transition-state theory on RPBE//r2SCAN+rVV10 predicts that the etch step (*Si)2(*SiH)SiH + H2O(g) → (*Si)2SiH(OH) + *SiH2 (H2O breaking the Si-Si dimer bond) on H-terminated Si(100)-(2×1), one H per dimer atom (A = 1.18 nm² per surface cell) (remark: r2SCAN+rVV10 missed its lab check on barriers) has a log10 of the reaction rate per free site (s⁻¹) from the gas at 1 Torr and 25 °C of -22.6, a log10 of the reaction rate per free site (s⁻¹) from the gas at 1 Torr and 250 °C of -11.7 and a log10 of the reaction rate per free site (s⁻¹) from the gas at 1 Torr and 600 °C of -5.8.
transition-state theory on ωB97M-V//r2SCAN+rVV10 with a CCSD(T) cluster correction gives the etch step (*O)2Si(OH)2 + HF(g) → (*O)SiF(OH)2 + *OH (HF breaking the Si-O back bond) on hydroxylated (0001) surface of α-quartz SiO2 with 9.7 geminal silanol groups nm⁻² (A = 1.44 nm² per surface cell) (remark: r2SCAN+rVV10 missed its lab check on barriers) a log10 of the reaction rate per free site (s⁻¹) from the gas at 1 Torr and 25 °C of -18.8, a log10 of the reaction rate per free site (s⁻¹) from the gas at 1 Torr and 250 °C of -9.7, a log10 of the reaction rate per free site (s⁻¹) from the gas at 1 Torr and 600 °C of -4.8, a log10 of the first-order rate constant in s⁻¹ for reaction of the adsorbed reactant at 25 °C of -15.3, a log10 of the first-order rate constant in s⁻¹ for reaction of the adsorbed reactant at 250 °C of -3.3 and a log10 of the first-order rate constant in s⁻¹ for reaction of the adsorbed reactant at 600 °C of 3.1.